First-principles data

LaAl2C2 in No. 164 was studied in HSE06 hybrid DFT, where its calculated Eg equals 0.00 eV.
Within revM06, PdTeO3 in No. 11 is found to have a calculated Eg of 4.39 eV.